Computed values

Tm2SmRb3Te6 (C2/m, No. 12); DFT-HSE06 (remark: 4f levels left out); theoretical smallest direct band-gap energy Eg,dir 2.63 eV; theoretical Eg (with SOC) 1.65 eV; theoretical Eg^dir (with SOC) 2.50 eV
VKOF3 (C2/m, No. 12); DFT-HSE06; theoretical smallest direct band-gap energy Eg,dir 4.37 eV